ytterbium silver mercury germanide (Yb$_{3}$Ag$_{2}$HgGe$_{3}$) in Amm2 by r²SCAN => formation energy -0.58 eV/atom
KMnF3 in I4/mcm by DD-RSH-CAM (remark: not the ground state) => calculated band gap 8.15 eV
ilmenite-type SnCdO$_{3}$, Si dopant on an O site (SiO), substituted fraction x = 1/24 by HSE => calculated widest gap near the Fermi level 1.689 eV, calculated gap between filled and empty levels 1.058 eV; vs lab value: undoped SnCdO3 (ilmenite, R-3): band gap = 3.07 eV
Ga$_{2}$In$_{2}$SeTe$_{3}$ in P3m1, neutral In antisite on the Ga site (InGa) (next to 1 In and 3 Se), simulation box of 32 atoms by r2SCAN+D3(BJ) => calculated widest gap near the Fermi level 0.361 eV, calculated gap between filled and empty levels 0.361 eV
Zn$_{4}$S$_{3}$Te in Amm2 by PBE0-1/3 => calculated widest gap near the Fermi level 2.860 eV, calculated gap between filled and empty levels 2.860 eV
Cs2RbFeF6 in Fm-3m, (110) surface, 6.5 Å film by PBEsol+SOC (remark: doubtful: it includes the strain energy of another functional's geometry) => surface energy 0.25 J/m2
Ga$_{6}$N$_{3}$P$_{2}$As in Pm, neutral vacant N site (VN) (site 1 of 3), simulation box of 24 atoms by GGA-PBEsol => density of states within about 0.4 eV of the Fermi level 0.136 states/eV per atom
Mg-W-Rh compound Mg$_{3}$WRh$_{4}$ in I4/mmm, (100) facet, film thickness 6.5 Å by r²SCAN => work function 4.42 eV
barium thallium chromium oxide (BaTl$_{2}$Cr$_{2}$O$_{8}$) in R-3m, neutral native O interstitial (O$_\text{i}$), simulation box of 26 atoms by r2SCANh => calculated gap between filled and empty levels 1.909 eV, net spin moment of the cell 2 μB, largest spin moment on one atom 1.389 μB
Cd$_{3}$Mg$_{2}$S$_{3}$Te$_{2}$(11-20) in R3m, film thickness 6.4 Å by WC => electron affinity 3.47 eV
Ni2SnSb in P-6m2, (11-20) surface, 9.8 Å film by r2SCAN+rVV10 => calculated band gap 0.00 eV
Cd7ZnSe5Te3 in P3m1, Bi substituting for Se (site 3 of 5), 1 in 15 by PET-OMat-S (machine-learned potential) => substitution energy 2.13 eV
Ba-Mg-Ag compound BaMgAg in I4/mmm, (100) facet, film thickness 7.1 Å by HSE => work function 2.70 eV
Ti3NiS6 in R-3 by r²SCAN => density of states within about 0.2 eV of the Fermi level 0.347 states/eV per atom
Mo$_{3}$NbSe$_{6}$Te$_{2}$ in P1, P dopant on a Se site (PSe) (site 1 of 6), substituted fraction x = 1/12 by DFT-LDA (remark: doubtful: it includes the strain energy of another functional's geometry) => substitution energy 1.05 eV
Mg-Sc-Cu compound Mg$_{2}$ScCu in P4mm by GGA-PBEsol => formation energy -0.11 eV/atom
Mg-Rh-Au compound Mg$_{2}$RhAu in Fm-3m, (110) facet, film thickness 8.9 Å by r2SCAN+SOC => work function 4.24 eV
cubic perovskite MnCsCl$_{3}$, Sr dopant on a Mn site (SrMn), substituted fraction x = 1/8 by PBEsol+DMFT => largest lasting moment of a d shell in the paramagnet 4.871 μB, largest instantaneous moment of a d shell 4.884 μB
Au-Al compound Au$_{2}$Al in Cmc2$_{1}$, (110) facet, film thickness 9.6 Å by HSE => calculated band gap 0.00 eV; vs lab value: bulk Au2Al (phase not stated): band gap = 0 eV (metallic, no gap)
tantalum niobium molybdenum phosphide (TaNbMoP$_{3}$) in Cm by HSE => density of states within about 0.2 eV of the Fermi level 0.319 states/eV per atom
Pr2BiO2 in I4/mmm by BEEF-vdW => net magnetic moment 0.80 μB/atom
calcium tungsten oxide (CaWO$_{4}$) in I4$_{1}$/a by r²SCAN => formation energy -2.87 eV/atom; vs lab value: formation enthalpy = -1645.2 kJ/mol, or -2.8418 eV/atom (single crystal, 298 K)
lanthanum indium oxide (La$_{4}$In$_{2}$O) in I4/mmm by r2SCAN+D3(BJ) => volume 29.8 Å³/atom
Mn3FeCo2Ni10 in Fmmm, Ti substituting for Mn (site 1 of 2), 1 in 6 by r²SCAN (remark: doubtful) => lattice constant a 7.127 Å, lattice constant b 9.992 Å, lattice constant c 10.00 Å, mean distance from the doped site to its 12 nearest neighbours 2.516 Å, change in volume per atom 0.235 %
lanthanum lutetium scandium oxide (La$_{4}$LuScO$_{9}$) in Cm, N dopant on an O site (NO) (site 1 of 9), substituted fraction x = 1/18 by HSE12s => calculated widest gap near the Fermi level 2.817 eV, calculated gap between filled and empty levels 2.817 eV, net spin moment of the cell 1 μB, largest spin moment on one atom 0.805 μB
cesium potassium chromium bromide (Cs$_{2}$KCrBr$_{6}$) in Fm-3m by r²SCAN => formation energy -1.79 eV/atom
potassium lanthanum tantalum oxide (KLaTa$_{2}$O$_{6}$) in Fm-3m by r2SCAN+rVV10+SOC => density of states within about 0.4 eV of the Fermi level 0.279 states/eV per atom
Al2Ga2PAs2Sb in P1 by optB88-vdW => volume 24.8 Å³/atom
SrCuGe in P213, (001) surface, 6.5 Å film by GGA-PBEsol => density of states within about 0.2 eV of the Fermi level 0.451 states/eV per atom
K$_{2}$BC$_{3}$N$_{3}$ in Fdd2 by SevenNet-0 (machine-learned potential) => formation energy -0.32 eV/atom
Ca-Sc-Pd compound Ca$_{2}$ScPd$_{3}$ in P4/mmm by GGA-PBEsol => formation energy -0.72 eV/atom
Ni-In compound NiIn$_{3}$ in P4$_{2}$/mnm, (100) facet, film thickness 10.1 Å by r²SCAN => surface energy 0.77 J/m2